PBEsol on HSE06 geometries gives Mo on Al's site in wurtzite AlN [P63mc] (charge +2, spin 1/2, about Cs symmetry, nucleus: N with 1 Mo at 1.88 Å and 3 Al at 1.95 to 2.01 Å, 1.88 Å from the atom with the most spin) an isotropic part of the nitrogen-14 hyperfine tensor of -2.21 MHz, an axial part b of the ¹⁴N hyperfine interaction (A∥ = a_iso + 2b) of 1.51 MHz, an e²Qq/h (¹⁴N) of 0.56 MHz and a site spin magnetisation (Voronoi-cell integration) of 0.024 electrons.